DFT results

Formula, Symmetry, System, Theory, Remark, Result
ordered Mg0.25Zn0.75Se0.25Te0.75, "Cm, No. 8", "(010) surface plane, 6.4 Å slab", BEEF-vdW, -, electron affinity χ 3.68 eV
In4AlP4Sb, Imm2, "neutral Al interstitial, 30-atom cell", r2SCAN meta-GGA, -, computed gap between the highest occupied and lowest unoccupied levels 0.000 eV
ordered Mg0.25Zn0.75Se0.75Te0.25, "R3m, No. 160", -, HISS+SOC, -, computed Eg (direct) 1.674 eV; mh* (harmonic average over directions) 0.291 m0
Pt1 S5 Sn3 Te3, "Cm, No. 8", "Bi_Sn center (site 1 of 3), site fraction 1/6", optB88-vdW, doubtful: it includes the strain energy of another functional's geometry, substitution energy 0.60 eV
La5YAs6, C2/m, -, r2SCAN meta-GGA, -, computed bandgap energy 0.00 eV
Pb3 Se2 Te1, "P2/m, No. 10", "(110) surface plane, 3.8 Å slab", DFT-LDA, doubtful: it includes the strain energy of another functional's geometry, surface energy σ 0.65 J/m2
CuSbTe, Pnma, "(100) surface, 12.8 Å film", HSE06 hybrid DFT, doubtful: it includes the strain energy of another functional's geometry, surface energy σ 0.26 J/m2
alpha-Ti3AlC2, -, "O_C center, site fraction 1/16", vdW-DF3-opt1, -, electronic DOS in a window of about ±0.4 eV centered on the Fermi energy 0.343 states/eV per atom
Au1 Co1 S2, "P2/c, No. 13", "S_Au⁰ center, 32-atom supercell, referenced to the pure elements", DFT (PBEsol), -, E_f 0.51 eV
Ag1 W7, "Cmmm, No. 65", "(010) surface plane, 11.1 Å slab", DFT (PBEsol), -, electronic DOS in a window of about ±0.2 eV centered on the Fermi energy 0.730 states/eV per atom
Cr2 Fe1 Ga1 N1, "P4/mmm, No. 123", "Ga_Cr⁰ center, 30-atom supercell, referenced to the pure elements", SevenNet-0 (machine-learned potential), -, E_f 0.77 eV
Mg2 Mn1 S8 Sc3, "R-3m, No. 166", "Bi_Mg center, site fraction 1/4", TM, doubtful: it includes the strain energy of another functional's geometry, substitution energy 2.75 eV